{"compound": "a free-standing (111) film of 2 cation layers cut from monoclinic (P21/c) Hf0.5Zr0.5O2", "system": "Hf and Zr in alternate planes, with 4 × (O replaced by 2 F) on each face per 49 Å² cell", "method": "r2SCAN+rVV10", "remark": "not checked against measurements; it may have no barrier to the lower form; only metastable", "surface stress along the cell's 7.29 Å edge (positive if tensile) [N/m]": -1.63, "surface stress perpendicular to the cell's 7.29 Å edge (positive if tensile) [N/m]": 0.34, "magnitude of the shear surface stress along the cell's 7.29 Å edge [N/m]": 0.83}